Simulation summary

Q: What does r²SCAN+rVV10 give for Hf$_{3}$O$_{16}$Sn$_{5}$ (C2)?
A: The compression modulus is 199 GPa.

Task: estimate the r²SCAN result for Ba$_{5}$O$_{9}$Sr$_{2}$ (I4/mmm).
Answer: compression modulus 74 GPa

Task: estimate the r²SCAN+rVV10 result for Ac3SbTe3 (P213).
Answer: compression modulus 53 GPa

Task: estimate the r²SCAN+rVV10 result for Cd$_{2}$MgSSe$_{2}$ (Cmc2$_{1}$).
Answer: compression modulus 56 GPa

Task: estimate the r²SCAN result for AsOTbZn (P4/nmm).
Answer: compression modulus 84 GPa

Task: estimate the r²SCAN result for BaI$_{3}$In (Pnma).
Answer: compression modulus 14 GPa

Task: estimate the r²SCAN+rVV10 result for Eu3IrC4 (C2/m).
Answer: compression modulus 77 GPa

Q: What does r²SCAN+rVV10 give for tin sesquiselenide (P2$_{1}$/m)?
A: The compression modulus is 29 GPa.

Q: What does r²SCAN+U give for MoO$_{6}$W (P2$_{1}$)?
A: The compression modulus is 44 GPa.

Task: estimate the GGA-PBEsol result for Cs2Rb2Ge4Ta2O15 (C2).
Answer: compression modulus 47 GPa

Q: What does r²SCAN give for WPt3 (I4/mmm)?
A: The compression modulus is 309 GPa.

Task: estimate the r²SCAN+rVV10 result for Ge20Sb3I4 (Pm-3n).
Answer: compression modulus 66 GPa